DFT results

[DFT-r2SCAN] PbSi3CGe3 [R3m, #160]: V/N = 20.6 Å³/atom
[BLYP] K2HfH6 [P-62m, #189], (0001) in-plane biaxial strain of +1.5%: lowest ω_opt(Γ) (< 0 if imaginary) = 66.00 1/cm, average high-frequency dielectric constant = 3.474, static refractive index n(0) averaged over directions = 1.864, signed birefringence (nε − nω) = 0.176